A surface Zr atom (bonded to 6 O, and to N of the adsorbate; 1.5 Å below the adsorbate-free surface's top heavy atom; one of 2 alike) beside intact adsorbed Sn(NMe2)4 on hydroxylated monoclinic ZrO2(-111), with 4.5 bridging OH per nm² (coverage 0.75 per nm²) was studied in PBEsol ΔSCF on r²SCAN+rVV10 geometries (remark: its lab check passed, but had no case like this; its calibration, in a metal, may not carry over; a bond of the surface opens; less sure, as electrons probably drifted into a level that the hole pulls down; less sure for a transition metal in a compound), where its EB(Zr 3d5/2) (adsorbate-free surface E_vac = 0, calibrated to one experimental line) equals 185.69 eV.